Calculated properties

Within PBEsol, Ni at the Σ13 (510)[001] symmetric tilt grain boundary in bcc Mo (one solute atom per 0.76 nm²) (remark: the same calculation in r2SCAN missed its lab check) is found to have a minimum segregation energy over all sites, relative to a substitutional site in bulk Mo (negative if bound) of -1.54 eV.

Within PBEsol, Pd solute at the CSL-matched Mo(110)‖Ru(0001) interface (solute coverage 1 atom per 1.05 nm², 15:16 coincidence cell, 24.7° rotation, Ru strained 3% and 0.9%) (remark: not checked against measurements; an idealized interface, with no sites tried inside the Ru) is found to have a minimum segregation energy over all sites, relative to a substitutional site in bulk Mo (negative if bound) of -0.69 eV.